Calculated properties

| Compound | Symmetry | Case | Method | Result |
|---|---|---|---|---|
| tetragonal La4IrIn3 | P4/mmm | - | r²SCAN | bulk modulus 55 GPa |
| HfTi3Zn2 | P4mm | - | r²SCAN | density of states at the Fermi energy 0.89 per eV per atom |
| cubic CaMn3Ga4O12 | Im-3 | - | r2SCAN+U | spectral reflectance R(λ) at 450 nm 16 %; spectral reflectance R(λ) at 550 nm 13 %; spectral reflectance R(λ) at 633 nm 11 %; spectral reflectance R(λ) at 650 nm 11 % |
| orthorhombic EuGa2Se2S2 | Cccm | - | r2SCAN+rVV10 | cell volume per atom 24.3 Å3/atom |
| tetragonal Mg2Ir3PtSn4 | P-4m2 | 193Ir Mössbauer resonance | r²SCAN | site-averaged isomer shift δ_IS (rel. to Ir metal) -0.22 mm/s |
| triclinic C18H12Cl2N2O4 | P-1 | - | r2SCAN+SOC | valence-band spin-splitting energy 0.00 meV; coefficient α of the SOC-induced valence-band spin splitting 0.00 eV Å; SOC-induced conduction-band spin splitting 0.00 meV; spin-splitting coefficient α for conduction electrons 0.00 eV Å |
| monoclinic Ba3Ir4Zn2 | C2/m | - | r²SCAN | elastic tensor component C11 111 GPa; elastic tensor component C12 35.9 GPa; elastic tensor component C13 52.5 GPa; elastic tensor component C22 163 GPa; elastic tensor component C23 70.2 GPa; elastic tensor component C33 141 GPa |
| Ti6IrBi | Pm-3 | - | r²SCAN | plasma frequency 2.08 eV; √⟨v_F²⟩ 1.60 ×10⁵ m/s; interconnect figure of merit ρλ 20.2 ×10⁻¹⁶ Ω m² |
| triclinic NaCa2Si3O8(OH) | P-1 | - | r²SCAN | elastic tensor component C45 0.1 GPa; elastic tensor component C46 -2.6 GPa; elastic tensor component C56 0.8 GPa |
| Pd8Bi2Te | C2/m | - | r²SCAN | Pd 4d projected DOS at the Fermi level (states/eV per Pd atom) 0.27; Bi 6s projected DOS at the Fermi level (states/eV per Bi atom) 0.058; Bi 6p projected DOS at the Fermi level (states/eV per Bi atom) 0.37; Te 5s projected DOS at the Fermi level (states/eV per Te atom) 0.078; Te 5p projected DOS at the Fermi level (states/eV per Te atom) 0.41 |
| rhombohedral Li4Tb3ErTe8 | R-3m | - | r2SCAN+rVV10 | closest Li–Te contact distance 3.02 Å; closest Er–Te contact distance 3.05 Å; closest Tb–Te contact distance 3.07 Å |
| rhombohedral KAcS2 | R-3m | - | r2SCAN+rVV10 | E_form -2.19 eV per atom |